## As2 Cs3 K3 (R-3m, no. 166)
DFT (PBEsol) results
volume: 49.9 Å³ per atom

## V2O3F3 (P1), Nb substituting for V (site 1 of 4), 1 in 12
r²SCAN+rVV10 results
remark: doubtful: it includes the strain energy of another functional's geometry
substitution energy: -1.36 eV

## Al1 Au1 (P4/nmm, no. 129), (001) facet, 10.5 Å thick
vdW-DF-cx results
remark: doubtful
work function: 4.02 eV

## Bi1 Sb3 Se2 Te4 (Pm, no. 6)
BLYP+D3 results
remark: doubtful: it includes the strain energy of another functional's geometry
formation energy: -0.18 eV per atom

## S3 Se3 Sn2 Zr1 (P3m1, no. 156), Cl dopant on a S site (site 3 of 3), site fraction 1/12
rVV10 results
substitution energy: -0.60 eV

## Hf1 Ni5 Ru1 Zn1 (Amm2, no. 38)
MACE-MPA-0 (machine-learned potential) results
bulk modulus: 167 GPa

## V2AlC (vanadium aluminum carbide) (R3m, no. 160), (11-20) facet, 5.8 Å thick
r²SCAN+D3(BJ)-ATM results
work function: 4.17 eV

## Fe2 Ni3 Pt3 (Pmmm, no. 47), neutral Pt-on-Fe antisite, simulation box of 32 atoms
SOGGA results
density of states within about 0.4 eV of the Fermi level: 0.988 states/eV per atom
spin polarisation near the Fermi level: -41.90 %
net spin moment of the cell: 34.6 μB
largest spin moment on one atom: 3.105 μB

## C15 TiCo2, La dopant on a Ti site, site fraction 1/8
hybrid DFT (HSE06) results
density of states within about 0.4 eV of the Fermi level: 0.845 states/eV per atom

## I6 Sn1 Sr2 (C2/m, no. 12)
SevenNet-l3i5+D3(BJ) (machine-learned potential) results
volume: 43.1 Å³ per atom

## In1 Mn2 Pd4 Sn1 (R-3m, no. 166), neutral Sn-on-Pd antisite (next to 1 In, 4 Mn and 3 Sn), 32-atom supercell, elemental reference states
SevenNet-0 (machine-learned potential) results
formation energy: 1.44 eV

## Ru15Rh (Amm2)
DFT (r2SCAN) results
lattice constant a: 2.704 Å
lattice constant b: 8.525 Å
lattice constant c: 18.75 Å

## Au4 Mg3 Zn1 (P4/mmm, no. 123), (110) facet, 11.5 Å thick
DFT (r2SCAN) results
work function: 4.27 eV

## Co2PtNi2Al5 (P4mm), neutral Al-on-Ni antisite (site 1 of 2), 40-atom cell
r²SCAN-L results
density of states within about 0.4 eV of the Fermi level: 0.451 states/eV per atom

## Cu1 In1 (P4/mmm, no. 123)
AM05 results
volume: 16.7 Å³ per atom

## Co6 Si6 Zr1 (P6/mmm, no. 191), (10-11) facet, 7.3 Å thick
DFT (r2SCAN) results
remark: doubtful: it includes the strain energy of another functional's geometry
surface energy: 2.17 J/m²

## Cu2 Mn1 S4 Si1 (I-42m, no. 121), neutral Cu-on-Si antisite, simulation box of 32 atoms
r²SCAN+rVV10 results
net spin moment of the cell: 17 μB
largest spin moment on one atom: 4.268 μB

## Ga1 Pd1 Rh1 Zn1, (110)-cut slab, roughly 8 Å in thickness, outermost Ga sites occupied by Sn
rev-vdW-DF2 results
density of states within about 0.2 eV of the Fermi level: 0.300 states/eV per atom

## Cd1 Mg1 Te2 (C2/m, no. 12), (010) facet, 6.3 Å thick
DFT (PBEsol) results
remark: doubtful
density of states within about 0.2 eV of the Fermi level: 0.285 states/eV per atom

## S7 Se1 Zr4 (Cm, no. 8), 2D sheet, 2L
HSE06+D3 results
electron affinity: 5.12 eV

## BaRh2In, (10-10) film, about 12 Å thick (on the ordered crystal's own axes)
DFT (r2SCAN) results
density of states within about 0.2 eV of the Fermi level: 0.585 states/eV per atom

## Ir1 Si1 Ta1 (Pnma, no. 62), Mn dopant on a Ta site, site fraction 1/8
DFT (PBEsol) results
density of states within about 0.4 eV of the Fermi level: 0.407 states/eV per atom
spin polarisation near the Fermi level: 9.77 %
net spin moment of the cell: 2.558 μB
largest spin moment on one atom: 2.966 μB

## Ga1 Rh1 U1 (P-62m, no. 189)
HSEsol results
density of states within about 0.4 eV of the Fermi level: 0.498 states/eV per atom
spin polarisation near the Fermi level: 8.03 %
largest spin moment on one atom: 1.966 μB

## Ga1 O3 V1 (Cmcm, no. 63), (010) facet, 12.1 Å thick
DFT (PBEsol) results
remark: not the ground state
surface energy: 0.93 J/m²

## In1 Se2 Y1 (R3m, no. 160), (11-20) facet, 4.0 Å thick
EV93 results
ionization potential: 4.94 eV

## Ga3 Pt1 Sn2 Y3 (P-62m, no. 189), (10-10) facet, 6.3 Å thick
DFT (r2SCAN) results
surface energy: 0.84 J/m²

## TiCu2Ga (Fm-3m), Zn substituting for Cu, 1 in 16
DFT (LDA) results
remark: doubtful: it includes the strain energy of another functional's geometry
substitution energy: 0.35 eV

## Pd1 Sn2 Sr1 Zn1 (P4/nmm, no. 129)
DFT (PBEsol) results
volume: 23.1 Å³ per atom

## Ruddlesden–Popper antiperovskite Li7O2Br3, neutral vacancy on the O sublattice, simulation box of 24 atoms
hybrid DFT (HSE06) results
mean outward shift of the defect site's first shell of neighbours: 0.118 Å
largest shift of a host atom: 0.249 Å

## I2 Mg2 Se1, 2D sheet
DFT (r2SCAN) results
ionization potential: 6.49 eV

## EuGe2-type barium disilicide
N12 results
density of states within about 0.4 eV of the Fermi level: 0.441 states/eV per atom

## indium vanadate-V, Hf dopant on an In site, site fraction 1/4
TM results
computed widest gap near the Fermi level: 1.748 eV
computed gap between filled and empty levels: 0.000 eV